First-principles data

| Crystal | Method | Remark | Adsorption energy relative to the free atom (negative = bound) [eV] |
|---|---|---|---|
| single H atom adsorbed on clean TiN(111) with Ti as the outermost layer | r²SCAN+rVV10 | not checked against measurements; the program warned about an electronic state; the slab's magnetism may be an artefact | -3.714 |
| a single Cu adatom on Al(110) | r²SCAN+rVV10 | this method missed its lab check on metal adatoms; the adatom is metastable, as it's lower once it enters or rearranges the surface | -4.027 |
| single Ru adatom on Cu(111) with Au in a quarter of its top layer | RPBE | the same calculation in r2SCAN+rVV10 missed its lab check on metal adatoms; the added element's arrangement is assumed | -2.701 |
| single Mo adatom on Co(0001) with Pb in a quarter of its top layer | RPBE | the same calculation in r2SCAN+rVV10 missed its lab check on metal adatoms; the adatom is metastable, as it's lower once it enters or rearranges the surface; the added element's arrangement is assumed | -3.349 |
| single Mo adatom on W(110) with Ag in a quarter of its top layer | PBEsol | the same calculation in r2SCAN+rVV10 missed its lab check on metal adatoms; the added element's arrangement is assumed | -6.275 |
| individual fluorine atom on a bare (0001)-oriented alpha-Al₂O₃ substrate | HSE06+D3(BJ)//r²SCAN+rVV10 | not checked against measurements | -2.580 |
| a single Co adatom on one layer of pseudomorphic Cu on Ru(0001) | r²SCAN+rVV10 | this method missed its lab check on metal adatoms; the added element's arrangement is assumed | -3.255 |
| Mo adatom on Pt(100) | r²SCAN+rVV10 | this method missed its lab check on metal adatoms; the adatom is metastable, as it's lower once it enters or rearranges the surface | -5.937 |
| a single Sn adatom on bare θ-TaN(0001), ending in Ta | r²SCAN+rVV10 | this method missed its lab check on metal adatoms; the program warned about an electronic state; the slab's magnetism may be an artefact | -4.743 |
| Ag adatom on Ag(111), ε_biax = −3% | RPBE | the same calculation in r2SCAN+rVV10 missed its lab check on metal adatoms | -1.426 |
| a single Ru adatom on Ir(111) under 3% of biaxial compression | PBEsol | the same calculation in r2SCAN+rVV10 missed its lab check on metal adatoms | -5.350 |
| a single P adatom on graphene | r²SCAN+rVV10 | not checked against measurements; functionals disagree on its spin | -0.135 |
| Mo adatom on Hf(0001) | PBEsol | the same calculation in r2SCAN+rVV10 missed its lab check on metal adatoms; functionals disagree on its spin | -4.921 |
| isolated Mo adatom on Cl-passivated Si(111) with one Cl per top-layer Si atom | PBEsol | the same calculation in r2SCAN+rVV10 missed its lab check on metal adatoms | -4.626 |
| a single N adatom on Ta(110) | RPBE | not checked against measurements | -7.791 |
| Ru adatom on Rh(110) | RPBE | the same calculation in r2SCAN+rVV10 missed its lab check on metal adatoms; functionals disagree on its spin | -4.821 |